Computed values

compound  space group  system  functional  remark  result
WFeNi₆  P4/mmm  at 7.5 GPa  DFT (PBEsol)  -  density of states within about 0.2 eV of the Fermi level 1.189 states/eV per atom; spin polarisation near the Fermi level -41.64 %; largest spin moment on one atom 2.897 μB; magnetocrystalline anisotropy (positive for an easy axis) 0.063 meV/atom; magnetocrystalline anisotropy per volume (positive for an easy axis) 0.942 MJ/m³; orbital moment of the most magnetic element 0.069 μB
Pt₃Al  Pm3̄m  biaxial ε∥ = -2%, (111) plane  r2SCAN meta-GGA  doubtful  energy relative to the unstrained cell 18.14 meV/atom
C₅H₉NO₆S  P1̄  ε_[001] = +3%, uniaxial  rVV10  -  energy relative to the unstrained cell 0.708 meV/atom; uniaxial stress, positive in tension 0.791 GPa
NaZnAs  P6₃/mmc  -  HSE06 hybrid DFT  -  calculated band gap 1.2 eV